{"compound": "Ru2Pt", "space_group": "C2/m", "system": "(110) surface, 7.8 Å film", "method": "PBEsol", "nearest-neighbor distance averaged over all atoms [Å]": 2.540, "z_max − z_min of the slab's atomic positions [Å]": 6.697, "minimum nearest-neighbour distance [Å]": 2.443}
{"compound": "ordered Hf0.5Ti0.5SSe", "space_group": "#6", "system": "2D slab, thickness of 2 layers", "method": "PBE+D3(BJ)", "nearest-neighbor distance averaged over all atoms [Å]": 2.494, "vertical distance between the top and bottom atoms [Å]": 8.919, "average interlayer spacing [Å]": 5.858}
{"compound": "(110)-oriented CrW2HfN2 surface", "space_group": "#99", "system": "slab thickness = 6.4 Å", "method": "LDA", "remark": "doubtful", "nearest-neighbor distance averaged over all atoms [Å]": 2.058, "z_max − z_min of the slab's atomic positions [Å]": 4.710, "minimum nearest-neighbour distance [Å]": 1.900}
{"compound": "(100)-oriented rutile WO2 surface", "system": "slab thickness = 15.0 Å", "method": "PBE", "nearest-neighbor distance averaged over all atoms [Å]": 1.950, "z_max − z_min of the slab's atomic positions [Å]": 15.06, "minimum nearest-neighbour distance [Å]": 1.873}
{"compound": "(110)-oriented AlTa surface", "space_group": "#123", "system": "slab thickness = 6.0 Å", "method": "PBEsol", "nearest-neighbor distance averaged over all atoms [Å]": 2.787, "z_max − z_min of the slab's atomic positions [Å]": 4.019, "minimum nearest-neighbour distance [Å]": 2.750}
{"compound": "(0001)-oriented W3Ta surface", "space_group": "#166", "system": "slab thickness = 3.7 Å", "method": "PBE", "nearest-neighbor distance averaged over all atoms [Å]": 2.520, "z_max − z_min of the slab's atomic positions [Å]": 2.491, "minimum nearest-neighbour distance [Å]": 2.371}
{"compound": "MnHgSeTe", "space_group": "P3m1", "system": "(11-20) surface, 8.8 Å film", "method": "PBEsol", "remark": "not the ground state", "nearest-neighbor distance averaged over all atoms [Å]": 2.546, "z_max − z_min of the slab's atomic positions [Å]": 7.175, "minimum nearest-neighbour distance [Å]": 2.426}
{"compound": "(110)-oriented ordered Sc0.5In0.5N surface", "space_group": "#123", "system": "slab thickness = 6.8 Å", "method": "PBEsol", "nearest-neighbor distance averaged over all atoms [Å]": 2.227, "z_max − z_min of the slab's atomic positions [Å]": 4.622, "minimum nearest-neighbour distance [Å]": 2.171}